DFT results

GeC4Si3 (P3m1) was studied in SevenNet-0 (machine-learned potential), where its mixing enthalpy with respect to P3m1 Ge5Si3 and P3m1 C5Si3 equals -142.6 meV/atom.

Within rev-vdW-DF2, Ge2C3Si3 (P3m1, #156) (remark: doubtful: the cell and its end members may not have kept one structure) is found to have a mixing enthalpy with respect to P3m1 Ge5Si3 and P3m1 C5Si3 of 92.89 meV/atom.